Calculated properties

Ta2O5 (space group Cmmm), (010) surface, 19.7 Å film by PBE0@PBE → electron affinity 3.80 eV [experiment: Ta2O5 (phase not stated): electron affinity = 3.3 eV]